According to DFT-LDA, a neutral S monovacancy in SrMg2CS (P3m1) (relative to the pure elements, supercell of 30 atoms) (remark: doubtful: it includes the strain energy of another functional's geometry) has a formation energy E_f of 4.38 eV.

According to DFT (PBE), a neutral Al monovacancy (site 1 of 2) in Ga2AlSb3 (P3m1) (relative to the pure elements, supercell of 36 atoms) (remark: doubtful: it includes the strain energy of another functional's geometry) has a formation energy E_f of 1.74 eV.

According to SevenNet-l3i5+D3(BJ) (machine-learned potential), neutral Se on the Mo site (next to 3 S and 3 Se) in ordered MoS1.5Se0.5 (P3m1) (relative to the pure elements, supercell of 24 atoms) has a formation energy E_f of 4.70 eV.

According to DFT (PBE), the (111) surface of cubic TiH2 (17.9 Å thick film) has an average DOS within approximately ±0.2 eV of the Fermi level of 0.677 states/eV per atom.

According to DFT-LDA, h-TiAl2 (remark: doubtful: it includes the strain energy of another functional's geometry) has a formation enthalpy of -0.45 eV atom⁻¹.

According to DFT (PBEsol), HfZr2GeO8 (P2/m) has a Zr–neighbour distance averaged over the 6 closest atoms of 2.087 angstrom.

According to PBE0@PBE, ordered In1.5Al0.5O3 (R3) has a calculated electronic band gap of 4.04 eV.

According to HSE06 hybrid DFT, a sheet of WSSe (R3m) (2 ML) (remark: doubtful) has an electron affinity of 4.53 eV.

At the DFT (PBE) level, a neutral interstitial H atom in WCu (P4/mmm) (Cu-rich limit, 32-atom supercell) shows a formation energy E_f of 0.26 eV.

According to r2SCAN meta-GGA, Ga incorporated on the Zn sublattice (10-fold site) in Lu2Zn17 (R-3m) (1 in every 34 substituted) has an average DOS within approximately ±0.4 eV of the Fermi level of 0.199 states/eV per atom.

At the DFT (PBEsol) level, the (11-20) surface of Pb3SSe2 (P-3m1) (4.3 Å film) (remark: doubtful: it includes the strain energy of another functional's geometry) shows a surface energy γ of 0.33 J/m2.

At the PBEsol+D3 level, a neutral Se monovacancy in ordered CdSe0.75S0.25 (P-43m) (relative to the pure elements, supercell of 32 atoms) (remark: doubtful: it includes the strain energy of another functional's geometry) shows a formation energy E_f of 3.10 eV.

According to DFT (PBE), the (11-20) surface of BePdF6 (R-3) (12.0 Å thick film) has a calculated electronic band gap of 0.22 eV.

At the HSE06@PBE level, a (110) film of GaSb (approximately 9 Å thick) shows an ionization energy of 4.82 eV.

At the PBE+D3(BJ) level, Si2CGe (P3m1) (remark: doubtful: it includes the strain energy of another functional's geometry) shows a formation enthalpy of 0.32 eV atom⁻¹.

According to PET-OMat-S (machine-learned potential), Zr3CN (R3c) has a shear modulus (VRH average) of 95.32 GPa, an E_Hill of 242.2 GPa, an elastic constant C11 of 299.9 GPa, an elastic constant C12 of 115.5 GPa, an elastic constant C13 of 107.8 GPa and an elastic constant C33 of 320.9 GPa.

According to DFT (PBE), the (001) surface of CoAl5 (P2/m) (13.0 Å film) has an E_vac − E_F of 4.09 eV.

At the DFT (PBE) level, the (11-20) surface of NiFe (R-3m) (8.8 Å thick film) shows an average DOS within approximately ±0.2 eV of the Fermi level of 1.024 states/eV per atom, a spin polarization near the Fermi level of -70.65 % and a maximum local spin moment of 2.979 Bohr magnetons.

According to r2SCAN meta-GGA, a neutral Bi vacancy in BiTaN2S (P-6m2) (30-atom cell, from the pure elements) has a formation energy E_f of 1.85 eV.

At the DFT (PBEsol) level, NaLiAg2Cl4 (Pmm2) shows a polycrystalline longitudinal elastic wave velocity v_l of 3.723 km s⁻¹, an aggregate shear-wave velocity V_S of 1.740 km s⁻¹ and a Debye temperature from elastic constants of 215.3 K.

At the DFT (PBEsol) level, the (100) surface of MnCoSi (Pnma) (5.6 Å film) shows an average DOS within approximately ±0.2 eV of the Fermi level of 0.615 states/eV per atom, a spin polarization near the Fermi level of -19.86 % and a maximum local spin moment of 3.212 Bohr magnetons.

At the PBE+rVV10L level, the (10-10) surface of ScInGa2O6 (P-3m1) (8.6 Å thick film) (remark: doubtful: it includes the strain energy of another functional's geometry) shows a surface energy γ of 1.08 J/m2.

At the PET-MAD-S 1.6 (machine-learned potential) level, B1 CaTe shows a bulk modulus B_0 of 40 GPa. Experimentally, it has a bulk modulus of 42 GPa (NaCl type, mean cation polyhedral modulus, equals crystal's by symmetry).

At the DFT (PBE) level, the (001) surface of Co2C (Pnnm) (7.1 Å thick film) shows an average DOS within approximately ±0.2 eV of the Fermi level of 1.460 states/eV per atom.